Simulation summary

Task: estimate the r²SCAN ΔSCF on r²SCAN+rVV10 geometries result for a surface Al atom (bonded to 4 O; 2.4 Å below the adsorbate-free surface's top heavy atom) beside reacted TiCl4 (split into Cl3Ti (on Al and O) and Cl (on Al)) on bare a-Al₂O₃ surface (coverage 0.90 per nm²) (remark: its lab check passed, but had no case like this; one small patch, and a learned potential made the glass; other products may be lower).
Answer: Al 2p3/2 binding energy shift relative to the substrate peak 0.40 eV, Al 2p3/2 CLS in the initial-state approximation, relative to the substrate peak 0.36 eV and screening component of the substrate-referenced aluminum 2p3/2 binding-energy shift 0.04 eV